DFT results

PET-OMat-S (machine-learned potential) predicts that RuAsTe (P21) (remark: without LO-TO splitting) has a highest optical phonon frequency at Γ of 281 1/cm.

DFT-PBEsol predicts that Sc3Cu2Ag3 (P-62m) (remark: without LO-TO splitting) has a highest optical phonon frequency at Γ of 230 1/cm.

rVV10 gives C10H7Sb3 (P-1) (remark: without LO-TO splitting) a highest optical phonon frequency at Γ of 3089 1/cm.

MACE-MPA-0 (machine-learned potential) predicts that PbBeZn2Se4 (P3m1) (remark: without LO-TO splitting) has a highest optical phonon frequency at Γ of 448 1/cm.